RhPdO2 delafossite(10-10) (3.5-Å-thick slab) was studied in HISS, where its work function equals 5.93 eV. In3GaTe4(11-20) (#166) (6.4-Å-thick slab) was studied in PBEsol, where its work function equals 4.32 eV. Within r2SCAN, the (11-20) surface of Ta3AsP2 (P-6m2) (9.9 Å film) is found to have a work function of 4.31 eV. Within HSE06, a (100) film of Pd2Au2Bi (about 14 Å thick (on the ordered crystal's own axes), with Ag for the outermost Au) is found to have a work function of 4.36 eV. Rh5Co(10-10) (#164) (4.6-Å-thick slab) was studied in HSE06 (remark: doubtful), where its work function equals 4.72 eV. The (100) surface of YScSn (P4/nmm) (10.9 Å film) was studied in PBEsol, where its work function equals 3.44 eV. BaPtAuBiSb(010) (#11) (9.6-Å-thick slab) was studied in HSE06, where its work function equals 3.77 eV. Within PBEsol, Pd3CuGa2(010) (#72) (6.6-Å-thick slab) is found to have a work function of 4.83 eV. Within PBEsol, a (100)-oriented film of Rh4NiZn (ca. 13 Å thick, in the ordered crystal's own setting, outermost Ni sites occupied by Pt) is found to have a work function of 5.24 eV. Within PBEsol, LaY5Bi6(010) (#12) (20.0-Å-thick slab) is found to have a work function of 3.93 eV. MnFeAs(10-10) (#189) (16.1-Å-thick slab) was studied in HISS, where its work function equals 4.15 eV. Within r2SCAN, HfZr2Ti2N5(001) (#71) (15.6-Å-thick slab) is found to have a work function of 3.27 eV. Within optB88-vdW, the (110) surface of Hf5Rh4Cu (P4/mmm) (6.9 Å film) is found to have a work function of 4.39 eV. Within PBEsol, a (110)-oriented film of SrCaAg2 (approx. thickness 11 Å, Mg instead of the outermost Ca) is found to have a work function of 2.83 eV. A (110)-oriented film of NiAlP (ca. 12 Å thick, in the ordered crystal's own setting, outermost Al sites occupied by Tl) was studied in HSE06, where its work function equals 4.07 eV. RuCuZn2(110) (#225) (4.2-Å-thick slab) was studied in HSE06 (remark: doubtful), where its work function equals 4.29 eV.